Computed values

Crystal; System; Method; Remark; Result
Si(100)(2×1)-H, one H atop each dimer atom; "etch step (*O)(*Si)(*SiH)SiF + HF(g) → (*O)(*SiH)SiF2 + *SiH (HF breaking the Si-Si back bond; O inserted in one of its back bonds), 1.18 nm² cell"; ωB97M-V//r2SCAN+rVV10 with a CCSD(T) cluster correction; not checked against measurements; "adsorption energy before reaction (negative if bound) -0.38 eV; reaction energy (from the separated reactants to the product) -1.54 eV"
hydroxylated α-cristobalite SiO2(101) with 4.9 single silanols per nm²; "reaction Mg-O-H* + Hf(NMe2)4 → Mg-O-Hf(NMe2)3* + HNMe2 (next cycle's ligand exchange; following O-H* + MgCp2 → O-Mg(C5H5)* + CpH and then O-Mg(C5H5)* + H2O → O-Mg(OH)* + CpH; the grafted Mg is bonded to two O and one OH of the surface), 1.63 nm² cell"; HSE06-D3(BJ)//r2SCAN+rVV10; "not checked against measurements; other bonds change too; the reference surface relaxed to a lower form"; adsorption energy before reaction (negative if bound) -1.83 eV